| Compound | Case | Theory | Remark | Result |
|---|---|---|---|---|
| amorphous In-Ga-Zn-O (In:Ga:Zn = 1:3:2) | pristine structure | LAK ΔSCF on r2SCAN geometries | such values missed their lab check; a learned potential made the glass | Δ⟨BE(O 1s) − BE(In 3d)⟩ vs crystalline In$_2$O$_3$, max over 8 quenched samples 0.44 eV; between-sample variability (1 s.d.) of the shift in the mean O 1s binding energy referenced to In 3d, for 8 quenched samples 0.12 eV; change in the mean O 1s − Zn 2p binding-energy difference relative to crystalline ZnO, mean over 8 quenched samples -0.23 eV; Δ⟨BE(O 1s) − BE(Zn 2p)⟩ vs crystalline ZnO, min over 8 quenched samples -0.32 eV; Δ⟨BE(O 1s) − BE(Zn 2p)⟩ vs crystalline ZnO, max over 8 quenched samples -0.11 eV; between-sample variability (1 s.d.) of the shift in the mean O 1s binding energy referenced to Zn 2p, for 8 quenched samples 0.08 eV |
| amorphous In-Ga-Zn oxide (In:Ga:Zn = 4:1:1) | defect-free, quenched sample 7 | LAK ΔSCF on r2SCAN geometries | such values missed their lab check; a learned potential made the glass | mean O 1s − In 3d core-level binding energy difference minus that of crystalline In$_2$O$_3$ -0.02 eV; change in the average O 1s − Ga 2p binding energy difference relative to crystalline β-Ga$_2$O$_3$ -0.53 eV; mean O 1s − Zn 2p core-level binding energy difference minus that of crystalline ZnO -0.44 eV |